First-principles data

reaction Ru(CH2CHCHCH2)(PhEt)* → Ru(CH2CHCHCH)(PhEt)* + H* on Ru(0001) precovered with 7.5 CO per nm², 1.59 nm² cell, PhEt: ethylbenzene; RPBE//rev-vdW-DF2; energy of the activated complex relative to the reactant in the gas phase: 3.44 eV
the reaction NH3* → NH2* + H* on Rh(211) precovered with 1.7 hfac per nm², 1.78 nm² cell, hfac: hexafluoroacetylacetonate; r2SCAN+rVV10//rev-vdW-DF2 (remark: the same calculation in rev-vdW-DF2 missed its lab check on clean surfaces' barriers; the layer has a lower arrangement that the search missed; the search may have missed a lower arrangement of the layer; any barrier to entering the layer is left out; the slab's lower magnetic state isn't used); energy of the activated complex relative to the reactant in the gas phase: -0.57 eV